First-principles data

r²SCAN predicts that tetragonal CoSn₂ (#140) has a rms displacement along one axis at 298 K (Co) of 0.086 Å and a rms displacement along one axis at 298 K (Sn) of 0.079 Å.